Calculations on GaSnBi2 [Fm-3m] with LAK yield an average volume per atom of 30.7 Å3/atom.